| Compound | System | Functional | Remark | Quadrupole coupling C_Q of ¹⁷O [MHz] |
|---|---|---|---|---|
| low-density amorphous structure of InGaZnO<sub>4</sub> at 5.24 grams per cubic centimetre | O atom (bonded to 2 In and 2 Zn at 2.02 to 2.12 Å), defect-free, quenched sample 7 | LAK on r2SCAN geometries | such values missed their lab check; a learned potential made the glass | 1.57 |